First-principles data

We ran r2SCAN meta-GGA on Sc4Ni2Ru (space group R-3m) (remark: metallic, and in good metals electrons carry most of the heat) and found that its bulk over shear modulus is 2.11, its longitudinal sound speed is 5.45 km/s, its transverse sound speed is 2.93 km/s, its mean sound speed is 3.28 km/s, its Debye temperature is 374 K and its minimum lattice thermal conductivity is 0.93 W/(m K).
When V$_{4}$InGeN$_{2}$ (space group #187) is calculated with r2SCAN meta-GGA (remark: metallic, and in good metals electrons carry most of the heat), the electronic thermal conductivity by Wiedemann Franz at 300 K is 12 W/(m K), the bulk over shear modulus is 1.76, the longitudinal sound speed is 5.85 km/s, the transverse sound speed is 3.33 km/s, the mean sound speed is 3.70 km/s, the Debye temperature is 472 K and the minimum lattice thermal conductivity is 1.3 W/(m K).